DFT results

| Crystal | Case | Method | Remark | Result |
|---|---|---|---|---|
| m-HfO2(001)/a-SiO2 heterostructure | Hf atom (bonded to 6 O at 2.04 to 2.17 Å; 2.2 Å from the defect's centre; 6.2 Å into the monoclinic HfO2 from the other interface) at an O vacancy (charge +1; spin moment 1 μB; 5.9 Å into the monoclinic HfO2 from the interface) in a stack | PBEsol ΔSCF on HSE06 geometries | atoms' shifts narrowly missed their lab check; one small model of the interface; the frozen core made Hf's shifts 21% too large in test molecules | initial-state component of the Hf 4f CLS vs. the same atom in the defect-free cell 0.33 eV |
| C-type Y2O3 | complex formed by Ge on the Y site and Hf on the Y site, charge -2, on the Y site with 6 O at 2.28 Å and the Y site with 6 O at 2.25 to 2.33 Å, atom: Hf with 6 O at 1.97 to 2.22 Å, part of the defect | r2SCAN ΔSCF | such values missed their lab check, which had only other elements; the frozen core may make Hf's shifts 10 to 20% too large | initial-state contribution to the Hf 4f core-level shift relative to substitutional Hf on the Y site in charge state +1 -1.20 eV |